Compound & Space group & Case & Theory & Remark & Density of states within about 0.2 eV of the Fermi level [states/eV per atom] \\
\hline
ScPdAuZn & F$\bar{4}$3m, No. 216 & (110) face, thickness t = 9.0 Å & r²SCAN & doubtful: the k-mesh, or the interpolation on it, may be too coarse & 0.476 \\
Hf$_2$NiSi$_2$ & P4/mbm, No. 127 & (100) face, thickness t = 9.2 Å & GGA-PBEsol & - & 0.482 \\